Calculated properties

orthorhombic CrZrHf2N4 (space group Pmm2, no. 25) by PBEsol -> net magnetic moment 0.3 μB per atom